Computed values

Crystal & Case & Theory & Remark & Quadrupole coupling C_Q of ⁷¹Ga [MHz] \\
\hline
a-In–Ga–Zn–O with cation ratio In:Ga:Zn = 4:2:3 & Ga atom (bonded to 4 O at 1.81 to 1.89 Å), defect-free, melt-quenched sample 4 & LAK on r2SCAN geometries & such values missed their lab check; a learned potential made the glass & -18.9 \\